First-principles data

| formula | case | method | remark | result |
|---|---|---|---|---|
| amorphous ternary oxide containing indium and gallium in a mole ratio of 3 to 1 | O atom (bonded to 3 In and 1 Ga; 2.23 Å from the defect) at an O vacancy (charge +2; the missing O was bonded to 2 In and 2 Ga; nearest metals Ga at 2.2 Å, Ga at 2.3 Å, In at 2.3 Å, In at 2.4 Å and Ga at 3.6 Å) | r2SCAN | not checked against measurements; a learned potential made the glass; without the cell's charged background, about 0.2 eV higher per unit of positive charge; with the core hole its sign may differ | O 1s binding energy shift without final-state effects, relative to the O average in the defect-free film 0.84 eV; initial-state chemical shift of the O 1s XPS binding energy from the same atom's defect-free value 0.56 eV |
| pseudomorphic Si0.5Ge0.5 on Si(001) | Si atom (bonded to 4 Si at 2.34 to 2.35 Å; 2.6 Å from the defect's centre; 7.5 Å into the Si from the interface) at interstitial H (charge -1; 7.3 Å into the Si from the interface) in a stack | r2SCAN ΔSCF on HSE06 geometries | atoms' shifts narrowly missed their lab check; one small model of the interface; the frozen core made Si's shifts 12% too large in test molecules; includes this model's interface dipole | Si 2p BE shift (reference: mean line position inside defect-free Si<sub>0.5</sub>Ge<sub>0.5</sub>) -0.50 eV |
| gaseous SnF(OH)2 | name: fluorodihydroxotin | binary-encounter-Bethe (BEB) theory on G0W0 levels//ωB97X-D3(BJ) | not checked against measurements | total electron impact ionisation cross-section at 10 eV 0.00689 Å²; total electron impact ionisation cross-section at 12 eV 0.131 Å²; total electron impact ionisation cross-section at 15 eV 0.812 Å²; total electron impact ionisation cross-section at 20 eV 2.57 Å²; total electron impact ionisation cross-section at 30 eV 5.25 Å²; total electron impact ionisation cross-section at 50 eV 7.77 Å² |
| the reaction CCH2CHCC* → CCHCHCC* + H* on Ir(100) | - | rev-vdW-DF2 | not checked against measurements | reaction energy relative to isolated adsorbed species, without coadsorbate interactions -0.13 eV |
| Si(100)-(2×1), with one Br on each dimer atom | recoil ejection of Si from the surface, kick along the outward normal to the Si atom, which has 4 Si-Si bonds to the surface and lies 3.31 Å below the highest atom, 1.18 nm² cell at 0 K | r2SCAN | - | mean length of its Si–Si bonds with the surface prior to the kick 2.35 Å |
| amorphous In-Ga-Zn oxide (In:Ga:Zn = 2:1:2) | O atom (bonded to 1 Ga and 3 Zn; 3.07 Å from the defect) at an O vacancy (charge +2; the missing O was bonded to 1 In and 3 Zn; nearest metals Zn at 1.9 Å, Zn at 2.4 Å, Zn at 2.4 Å, In at 2.6 Å and Zn at 3.1 Å) | HSE06 on r2SCAN geometries | such values missed their lab check; a learned potential made the glass; the sign means little, as η is near 1 | ¹⁷O quadrupolar coupling constant C_Q 2.92 MHz |
| a regular Hf atom (as a self-trapping site) near the interface of amorphous HfO2 on amorphous InGaZn4O7 | 0.6 Å into the amorphous HfO2 from interface 1, at a site bonded to 5 O | r2SCAN | one site in one model; shallow levels aren't counted | lowest-formation-energy charge state across the whole amorphous InGaZn<sub>4</sub>O<sub>7</sub> band gap 0.00 e |
| MgCp2 adsorbed on amorphous HfO2 with 6.7 F per nm² | molecular adsorption, coverage 0.84 nm⁻² | r2SCAN+rVV10 | partly dissociated, with a bond stretched by over 18%; one small patch, and a learned potential made the glass; the surface is metastable, as it has a lower form; a bond of the surface opens | deformation energy of the substrate 0.89 eV; distortion energy of the adsorbate, E<sub>dist</sub>,ads 1.74 eV; interaction energy of the deformed adsorbate and surface -4.10 eV; nonlocal dispersion contribution to the adsorption energy -0.66 eV |
| reactant complex of the gas-phase oxidative addition Rh(EtCp)(CO) + SiH2Cl2 → RhH(SiHCl2)(EtCp)(CO) | in the singlet electronic state | PW6B95-D3(BJ)//ωB97X-D3(BJ) | not checked against measurements | enthalpy change from the free reactants at 298 K -83.4 kJ mol⁻¹ |
| β-Si<sub>3</sub>N<sub>4</sub>(0001) (6.0 NH<sub>2</sub>/nm², 6.0 NH/nm²) | N atom (in C8H20N3W; bonded to 2 H and W) of the adsorbed product of the step N-W(NtBu)2(NMe2)* + NH3 → N-W(NtBu)2(NH2)* + HNMe2 (earlier: W(NtBu)2(NMe2)2 binds at N-H and loses NMe2 as HNMe2), at a coverage of 0.67/nm² | r2SCAN ΔSCF on r2SCAN+rVV10 geometries | its lab check passed, but had no case like this; the product may have lower forms | BE(N 1s) relative to E<sub>vac</sub> of the surface prior to adsorption (single-line experimental calibration) 402.58 eV; XPS chemical shift of N 1s from the substrate component 2.16 eV; N 1s XPS shift due to initial-state effects, measured from the substrate's own peak 1.59 eV; core-hole screening contribution to the N 1s BE shift relative to the substrate signal 0.57 eV |
| low-density non-crystalline InGaZnO<sub>4</sub> (mass density 5.24 g/cm³) | O atom (bonded to 2 Ga and 1 Zn; 3.48 Å from the defect) at an O vacancy (charge +2; the missing O was bonded to 1 In, 1 Ga and 1 Zn; nearest metals Zn at 1.8 Å, In at 2.3 Å, Ga at 2.5 Å, Ga at 3.5 Å and In at 4.0 Å) | LAK on r2SCAN geometries | such values missed their lab check; a learned potential made the glass; includes a lasting rearrangement of the glass | ¹⁷O quadrupolar coupling constant C_Q 4.95 MHz |
| amorphous multicomponent oxide with In, Ga and Zn cations in a mole ratio of 3:1:1 | Ga atom (bonded to 4 O at 1.82 to 1.98 Å), melt-quench model no. 5, without defects | r2SCAN with semicore states | such values missed their lab check; a learned potential made the glass | ⁷¹Ga quadrupole coupling constant (C_Q) 28.2 MHz |